RbFe2As2 (101) (space group I4/mmm, No. 139), 3.6 Å film by GGA-PBEsol => surface formation energy 0.97 J/m²